Calculated properties

Compound	Case	Functional	Remark	log10 θ$_{eq}$ of the intact molecule at 250 °C, neglecting reactions
methylated a-SiO$_2$ (SiOCH model) with 2.8 Si-CH$_3$ and 1.4 OH per nm²	(benzene)(1,3-cyclohexadiene)ruthenium adsorbed, surface cell area 1.45 nm², p = 10 Pa	transition-state theory on rev-vdW-DF2//r2SCAN+rVV10	not checked against measurements; one patch of a glass that a learned potential made; the slab may have a lower form	-8.5